methylated a-SiO2 representing SiOCH, with surface densities of 2.8 nm⁻² for Si-CH3 and 1.4 nm⁻² for OH, tricarbonyl(trimethylenemethane)ruthenium adsorbed on a full inhibitor layer of butylphosphonic acid (bound by BuPO3H2 + OH* → PC4H10O3* + H2O; 0.7 per nm²), in-plane cell area 1.45 nm² by transition-state theory on ωB97M-V//r²SCAN+rVV10 (remark: not checked against measurements; one patch of a glass that a learned potential made; the slab may have a lower form; with estimated vibrations) => kB T² d ln k_des/dT for molecular desorption at 250 °C 0.53 eV, log10 of the rate constant for non-dissociative desorption in s⁻¹ at 150 °C 11.2, log10 of the rate constant for non-dissociative desorption in s⁻¹ at 250 °C 12.4
otherwise H-covered Si(001)-2×1 with rebonded SB steps, reaction PH3(g) → PH2* + H* (dissociative adsorption) at the two atoms of the upper terrace's last dimer (bare Si and bare Si), 4.73 nm² cell by transition-state theory on r²SCAN+rVV10 (remark: this method missed its lab check on barriers) => lg(k/s⁻¹), adsorbed state → TS, at 800 °C 10.4, lg(k/s⁻¹), adsorbed state → TS, at 1000 °C 10.7
clean Cu(111), reaction CoCp2 → C10H9Co* + H* (by C-H scission; CoCp2 = bis(cyclopentadienyl)cobalt) at a full inhibitor layer of acetylacetone (enol) (bound by Hacac → C5H7O2* + ½ H2; 2.7 per nm²), less one molecule per cell,, in-plane cell area 1.48 nm² by r²SCAN+rVV10 (remark: the inhibitors move aside, over an unknown barrier) => transition-state C–H distance (reacting atoms) 1.64 Å, transition-state H–Cu distance (reacting atoms) 1.67 Å, transition-state C–Cu distance (reacting atoms) 1.99 Å
cubic TiN (Fm-3m, no. 225), titanium-site iron by DFT-r2SCAN (remark: not checked against measurements) => Fe impurity formation energy, referenced to bulk Fe and bulk Ti 3.66 eV
Dy-doped m-Hf0.5Zr0.5O2 (P21/c), 12.5 cat% Dy, with 3.12% compensating O vacancies, stress-free, Hf14Zr14Dy4O62 SQS supercell, one configuration by HSE06 on r²SCAN+rVV10 geometries (remark: not checked against measurements) => energy referenced to the polar Pca21 structure -38.4 meV per formula unit
amorphous In-Zn oxide (In:Zn = 2:1), O atom (bonded to 2 In and 2 Zn at 2.05 to 2.26 Å), defect-free, quenched sample 2 by DFT-r2SCAN (remark: such values missed their lab check; a learned potential made the glass) => oxygen-17 quadrupolar coupling C_Q -2.84 MHz, quadrupolar asymmetry 0.89
the reaction H2* → 2 H* on Rh(111) precovered with 1.3 acac per nm², 1.57 nm² cell, acac: acetylacetonate by rev-vdW-DF2 (remark: this method missed its lab check on clean surfaces' barriers; the clean surface's cell may differ in width) => difference in gas-referenced transition-state energy between the covered and clean surfaces (covered − clean) 0.01 eV
substitutional Ti on one Al site 4.0 Å below the Al-terminated Al3Ta(110) surface by RPBE on rescaled rev-vdW-DF2 geometries (remark: the same calculation in rev-vdW-DF2 missed its lab check on pure metals) => ΔE_sub (Ti from Ti(s), Al to Al(s)) 0.27 eV
amorphous InGaZnO4 (a-InGaZnO4), Ga atom (bonded to 4 O; to 5 O without the defect; 2.29 Å from the defect) at an O vacancy (charge 0; the missing O was bonded to 1 In and 3 Ga; nearest metals Ga at 1.8 Å, Ga at 2.3 Å, Ga at 2.3 Å, In at 2.4 Å and Ga at 3.6 Å) by LAK on r²SCAN geometries (remark: such values missed their lab check; a learned potential made the glass; it may ionize in a larger cell) => ⁷¹Ga quadrupole coupling constant (C_Q) 29.8 MHz
the (112)[1-10] symmetric tilt grain boundary in rutile TiO2 by DFT-r2SCAN (remark: from thin grains and few k-points, so it can be tenths of an eV off; may depend on the cell's size) => highest occupied level relative to the bulk valence band maximum -0.10 eV, lowest unoccupied level with respect to the bulk conduction band bottom 0.11 eV
gas-phase DEA reaction GeHI3 + e⁻ → GeHI2⁻ + I by B2GP-PLYP-D3(BJ)//ωB97X-D3(BJ) (remark: not checked against measurements) => thermodynamic threshold (T = 0 K) -0.59 eV
amorphous Nb2O5, one H2 molecule, at one cell's bottleneck, in a ring of 6 Nb and 6 O atoms, centred 1.95 Å from the nearest atom of the undisturbed glass, closest contact H to O 1.93 Å by r²SCAN on r²SCAN+rVV10 geometries (remark: not checked against measurements; a learned potential made the glass) => permeation barrier (highest point on the lowest-barrier path through the glass, relative to the free gas) 0.81 eV, migration barrier from the lowest-energy site to the highest saddle point on the most favorable path through the glass 0.86 eV
atomic Cl adsorbed on GaN(0001) where three quarters of the top Ga atoms bear NH2 and one quarter bear NH3, 0.95 adsorbates per nm² by ωB97M-V//r²SCAN+rVV10 (remark: not checked against measurements; the slab has an unscreened polarization field) => binding energy to the surface (negative if bound) -0.92 eV, ΔE_ads relative to ½ Cl2(g) 0.33 eV
gaseous BH2Br, name: bromoborane by ωB97M-V//ωB97X-D3(BJ) (remark: not checked against measurements) => EA (vertical) 0.01 eV, adiabatic electron affinity (AEA) 0.21 eV, first VDE of the corresponding monoanion 0.76 eV
reaction H2* → 2 H* on Al/Ni-terminated NiAl(110) precovered with 8.5 O per nm², slab cell with a surface area of 0.94 nm² by rev-vdW-DF2 => dTS(H–H) of the breaking bond 1.27 Å, TS imaginary mode frequency with a frozen slab (absolute value) 830 cm^-1, total net Bader charge of the adsorbed species in the TS geometry -0.27 e, ZPE correction to the forward barrier -0.01 eV
polar orthorhombic (Pca21) Hf0.5Zr0.5O2 with Ti on 18.8% of the cation sites, stress-free, one quasi-random Hf13Zr13Ti6O64 cell, uniform polarization reversal with oxygen crossing the cation planes, through Pbcm by DFT (LDA) (remark: not checked against measurements) => energy barrier to polarisation reversal, ΔEb 100.8 meV per formula unit, relative energy of the reversed state (initial state = 0, dopants not redistributed) -1.4 meV per formula unit, Ps = ΔP/2 along the c axis 67.6 μC/cm2
amorphous Ga-Zn oxide (Ga:Zn = 1:5), O atom (neighbours Ga at 1.82 Å (which has 3 O), Zn at 1.94 Å (4 O), Zn at 2.02 Å (4 O); 5.92 Å from the defect) at an O vacancy holding one H (charge 0; as H on metal; the missing O was bonded to 1 Ga and 3 Zn; nearest metals Ga at 1.7 Å, Zn at 2.2 Å, Zn at 2.3 Å, Zn at 2.7 Å and Zn at 3.3 Å) by HSE06 on r²SCAN geometries (remark: not checked against measurements; a learned potential made the glass; it may ionize in a larger cell; this form is never the stable one in HSE06) => oxygen-17 isotropic hyperfine coupling (HFC) -44.8 MHz, ¹⁷O HFC tensor principal value of least magnitude -27.5 MHz, ¹⁷O hyperfine principal value (intermediate in magnitude) -28.0 MHz, largest-magnitude ¹⁷O A-tensor principal component -78.9 MHz
tetragonal HfSiO4 (I4_1/amd, no. 141), vacancy–boron defect pair (V(O)–B(Si)), lowest formation energy configuration for each q by DFT-r2SCAN (remark: the supercell may bias an open shell's anisotropy; not checked against measurements) => dE_f/dε for biaxial strain in the (001) plane, tension positive, q = 0 65 meV/%, lowest slope of formation energy vs. tensile strain among defect orientations, uniaxial stress along [100], charge 0 18 meV/%, strain derivative of the defect formation energy for uniaxial stress along [100] (tensile strain positive), charge state 0, maximum over defect orientations 44 meV/%
AlH2I on the Al-terminated (001) surface of θ-phase CuAl2 by optB88-vdW//rev-vdW-DF2 (remark: the same calculation in rev-vdW-DF2 missed its lab check) => ΔE_ads (negative for stable adsorption) -1.89 eV, formation energy (reference species: Al(s), HI(g), H2(g)) -2.14 eV
β-Si3N4 (0001) with surface densities of 6.0 nm⁻² for NH2 and 6.0 nm⁻² for NH, C atom (bonded to 2 H, C and Al; one of 3 alike) of intact adsorbed AlEt3, adsorbate coverage of 0.67 per nm² by r²SCAN ΔSCF on r²SCAN+rVV10 geometries (remark: not checked against measurements) => C 1s BE shift from C bound to 2 H, C and Al in gas-phase TEAl -2.38 eV, initial-state part of the C 1s shift (relative to C bonded to 2 H, C and Al in gaseous AlEt3) -1.51 eV, final-state (screening) part of the C 1s shift (relative to C bonded to 2 H, C and Al in gaseous AlEt3) -0.87 eV
gas-phase dissociative ionization e⁻ + TeMeCl → TeMe + Cl⁺ + 2 e⁻ by CCSD(T)//ωB97X-D3(BJ) (remark: not checked against measurements) => thermodynamic threshold (T = 0 K) 15.48 eV
monocation [Cu(C3H3NS)(H2O)3]⁺ in water solution, tetrahedral, singlet, ligand bound by 1 ring N; ligand, in any protonation state: thiazole by B3LYP-D4/C-PCM with 12 explicit outer waters => average Cu–N bond distance to the ligand ring 1.963 Å, mean Cu–O(water) bond distance 2.213 Å, number of H-bonds donated to outer-shell waters 6, number of H-bonds accepted from outer-shell waters 3
gaseous RuCl2(OH), name: dichloro(hydroxo)ruthenium by CCSD(T)//ωB97X-D3(BJ) (remark: not checked against measurements; a ground state's spin is unsure) => ionisation energy (vertical) 9.48 eV, adiabatic ionization potential 9.12 eV, EA (vertical) 2.56 eV, adiabatic electron affinity (AEA) 3.12 eV
perovskite CaTiO3 with 6 Zr for Ti in 8 formula units, one quasi-random cell, stress-free, space group P21, pseudocubic axes a ≤ b ≤ c by r²SCAN+rVV10 (remark: not checked against measurements) => a-axis lattice constant 3.952 Å, unit-cell edge length b 3.952 Å, c-axis lattice constant 3.971 Å, V/Z 62.00 Å^3, average bond angle at the anions bridging octahedra 146.7 degrees, largest deviation of α, β or γ from 90° 1.8 degrees